Zn5In2O8 [I-4m2] by DFT (PBEsol) -> volume per atom 13.4 Å³ per atom